Simulation summary

We ran DFT-r2SCAN on La4PtIn12 (Im-3m, No. 229) and found that its 450 nm reflectance is 63 %, its 550 nm reflectance is 67 %, its 633 nm reflectance is 69 % and its 650 nm reflectance is 69 %.
We ran DFT-r2SCAN on BaCu9Si4 (I4/mcm, No. 140) and found that its 450 nm reflectance is 54 %, its 550 nm reflectance is 58 %, its 633 nm reflectance is 55 % and its 650 nm reflectance is 55 %.
When Ni7Ge4 (P-6m2, No. 187) is calculated with DFT-r2SCAN, the 450 nm reflectance is 41 %, the 550 nm reflectance is 46 %, the 633 nm reflectance is 50 % and the 650 nm reflectance is 52 %.
When Ba2Sr2Ga3 (C2/m, No. 12) is calculated with DFT-r2SCAN, the 450 nm reflectance is 49 %, the 550 nm reflectance is 53 %, the 633 nm reflectance is 56 % and the 650 nm reflectance is 57 %.
We ran DFT-r2SCAN on La3Ga3Ge2 (Cmcm, No. 63) and found that its 450 nm reflectance is 49 %, its 550 nm reflectance is 45 %, its 633 nm reflectance is 47 % and its 650 nm reflectance is 47 %.
When RhTa3S6 (P6322, No. 182) is calculated with DFT-r2SCAN, the 450 nm reflectance is 34 %, the 550 nm reflectance is 30 %, the 633 nm reflectance is 30 % and the 650 nm reflectance is 32 %.
When ScZr2InN (P4/mmm) is calculated with DFT-r2SCAN, the 450 nm reflectance is 56 %, the 550 nm reflectance is 55 %, the 633 nm reflectance is 47 % and the 650 nm reflectance is 46 %.
When TaPd3Pt4 (I4/mmm, No. 139) is calculated with DFT-r2SCAN, the 450 nm reflectance is 58 %, the 550 nm reflectance is 62 %, the 633 nm reflectance is 64 % and the 650 nm reflectance is 66 %.